Within r2SCAN meta-GGA, BaCa2Ag9 [R-3m] is found to have a colour parameter L* of 91, an a* of -1, a b* of 8 and a C* of 8.
Within r2SCAN meta-GGA, IrCu2Zn [P4/mmm] is found to have a colour parameter L* of 81, an a* of 2, a b* of 5 and a C* of 5.
Heusler Pd2MnSn was studied in r2SCAN meta-GGA, where its colour parameter L* equals 69, its a* equals 12, its b* equals 7 and its C* equals 14.
La5BiTe4 [I4/mmm] was studied in r²SCAN+rVV10, where its colour parameter L* equals 54, its a* equals 3, its b* equals 0.00 and its C* equals 3.
Within r2SCAN meta-GGA, Ru2SbTe3 [Pm] is found to have a colour parameter L* of 73, an a* of 1, a b* of -1 and a C* of 1.
Within r2SCAN meta-GGA, TiPd2Au3 [P2_1/m] is found to have a colour parameter L* of 83, an a* of -1, a b* of 1 and a C* of 2.
Within r2SCAN meta-GGA, LaCu2Sn2 [C2/m] is found to have a colour parameter L* of 78, an a* of -2, a b* of 3 and a C* of 4.
Within r2SCAN meta-GGA, V3CrFe2 [P4/mmm] is found to have a colour parameter L* of 78, an a* of 0.00, a b* of -1 and a C* of 1.
Within r2SCAN meta-GGA, Ti4MnBe3 [P4/mmm] is found to have a colour parameter L* of 79, an a* of 0.00, a b* of -1 and a C* of 1.
Within r2SCAN meta-GGA, RuZn2Ga [P2_1/m] is found to have a colour parameter L* of 75, an a* of 1, a b* of 4 and a C* of 4.
Within r2SCAN meta-GGA, CaPd8Ga4 [I4/mmm] is found to have a colour parameter L* of 79, an a* of 1, a b* of 2 and a C* of 2.
Within r2SCAN meta-GGA, Cu2AgAu2Zn2 [C2/m] is found to have a colour parameter L* of 89, an a* of 2, a b* of 17 and a C* of 17.
Within r2SCAN meta-GGA, ordered AgGa0.25Al1.75 [P-3m1] is found to have a colour parameter L* of 91, an a* of 1, a b* of 2 and a C* of 3.
Within r2SCAN meta-GGA, NdNiSb2 [P4/nmm] is found to have a colour parameter L* of 73, an a* of 2, a b* of -6 and a C* of 6.
Ag3Br4 [I4_1/amd] was studied in r²SCAN+rVV10, where its colour parameter L* equals 35, its a* equals 7, its b* equals -4 and its C* equals 8.
Rh4Ir4Pt5 [I4/m] was studied in r2SCAN meta-GGA, where its colour parameter L* equals 91, its a* equals 0.00, its b* equals 2 and its C* equals 2.
Y4AgSe3 [Cmmm] was studied in r2SCAN meta-GGA, where its colour parameter L* equals 72, its a* equals -4, its b* equals 15 and its C* equals 16.
Within r²SCAN+rVV10, AgSn2SbSe4 [P2/m] is found to have a colour parameter L* of 81, an a* of 1, a b* of 3 and a C* of 4.
Within r²SCAN+rVV10, Sr2AgTe3 [Cmcm] is found to have a colour parameter L* of 43, an a* of -2, a b* of -15 and a C* of 15.
YZr2Al2 [P4/mbm] was studied in r2SCAN meta-GGA, where its colour parameter L* equals 72, its a* equals 1, its b* equals 2 and its C* equals 2.
Within r2SCAN meta-GGA, LaYGa2 [P4/mmm] is found to have a colour parameter L* of 84, an a* of -2, a b* of 2 and a C* of 3.
TiPt4In [Cmcm] was studied in r2SCAN meta-GGA, where its colour parameter L* equals 82, its a* equals -1, its b* equals 0.00 and its C* equals 1.
Within r²SCAN+rVV10, Sr3CaRh [C222_1] is found to have a colour parameter L* of 77, an a* of 1, a b* of 6 and a C* of 6.
Within r2SCAN meta-GGA, Y4Ni4Bi3Sb5 [P-4m2] is found to have a colour parameter L* of 75, an a* of -3, a b* of -4 and a C* of 5.